AlBN2 (R3m), (11-20) facet, 5.7 Å thick layer | LDA | ionisation energy 5.61 eV
CsCl-type GdCd (Pm-3m), (110) facet, 5.3 Å thick layer | GGA-PBEsol (remark: doubtful) | density of electronic states g(E) within roughly 0.2 eV on either side of the Fermi level 1.994 states/eV per atom | spin polarization ratio near the Fermi energy -26.04 %
ordered Cs0.5Rb0.5Cl0.75Br0.25 (Pmm2), point defect Te_Cl (next to 4 Br, 2 Cl, 4 Cs and 4 Rb), doped with 16.7% tellurium and biaxially strained by +0.8% in the (100) plane (tetragonal {110}) | GGA-PBE | computed widest DOS gap near the Fermi level E_F 2.982 eV | computed ε(lowest unoccupied) − ε(highest occupied) 0.000 eV
InTiF4 (P-43m), (110) facet, 7.2 Å thick layer | GGA-PBEsol | surface energy per unit area 0.04 J/m^2
ordered InSb0.75P0.25 (P-43m) | PET-OMAD-S (machine-learned potential) | B_0 47 GPa
ordered SnS0.5Se0.5 (Pmn2_1), (100) facet, 6.2 Å thick layer | GGA-PBE | ionisation energy 5.10 eV
NiAl, (110) slab, thickness of about 10 Å, with substitution of the outermost Al by Fe | RPBE | total magnetic moment per atom 0.73 Bohr magnetons per atom
tetragonal PbTiO3 (P4mm) | LDA+U (remark: doubtful: it relaxed to a cell whose proportions differ from the given one's by over 8%) | computed bandgap 1.94 eV
ordered Ga0.5Al0.5N (P3m1), (11-20) facet, 9.4 Å thick layer | SCAN | electron affinity (EA) 3.28 eV
tetragonal MgF2, (101) facet, 7.7 Å thick layer | r²SCAN | electron affinity (EA) 1.78 eV
VSn2SSe5 (Cm) | PET-OMAD-S (machine-learned potential) (remark: doubtful: it includes the strain energy of another functional's geometry) | ΔE_f -0.44 eV per atom
Sr3ZrHfTiO9 (Amm2) | MACE-MPA-0 (machine-learned potential) | volume per atom 13.8 Å3/atom
Nb2Sn2S5ClSe2 (Cm), far pair | LDA | density of electronic states g(E) within roughly 0.4 eV on either side of the Fermi level 0.414 states/eV per atom
B2 HfCo (Pm-3m), (110) facet, 8.8 Å thick layer | GGA-PBEsol (remark: not the ground state) | nearest-neighbor distance averaged over all atoms 2.577 Å | extent of the slab's atomic coordinates along the surface normal 6.644 Å | min. internuclear distance 2.502 Å
Ti2NP (R-3m), (11-20) facet, 6.4 Å thick layer | GGA-PBE | computed bandgap 0.00 eV
SnSi5 (P2_1/m) | PET-MAD-S 1.6 (machine-learned potential) | transverse elastic wave velocity in the polycrystal 3.790 km s⁻¹ | θ_D from elastic constants 445.1 K
In4Se3S (C2/m), sheet, 2 layers | r2SCAN+D3(BJ) | electron effective mass 0.19 m_0
ordered In0.4Ga0.2Al0.4N (R3m) | HSE06@PBE | computed widest DOS gap near the Fermi level E_F 1.846 eV | computed ε(lowest unoccupied) − ε(highest occupied) 1.846 eV
PbCl2-type ThS2 | PET-MAD-S 1.6 (machine-learned potential) | ΔE_f -2.38 eV per atom [expt.: formation enthalpy -626.3 kJ/mol, or -2.164 eV/atom (298 K)]
ordered Si1.5Ge0.5N2O (P1) | SevenNet-l3i5 (machine-learned potential) | volume per atom 12.6 Å3/atom
CoNiIn2 (P4/mmm) | RPBE | density of electronic states g(E) within roughly 0.4 eV on either side of the Fermi level 0.561 states/eV per atom | spin polarization ratio near the Fermi energy -11.09 % | largest single-site spin moment (m_max) 0.763 μ_B
zinc-blende CdSe, (110) facet, 10.7 Å thick layer | GGA-PBEsol | electron affinity (EA) 4.44 eV [expt.: CdSe (P63mc): electron affinity 4.95 eV (approximate value)]
SnGeSiN4 (Pm) | GGA-PBE | a 8.221 Å | lattice constant b 3.153 Å | cell parameter along the c axis 8.271 Å
ordered BaZr0.5Ti0.5O3 (Cm), neutral point defect Cu_i, supercell size: 30 atoms | GGA-PBEsol | max. displacement of host atoms 0.485 Å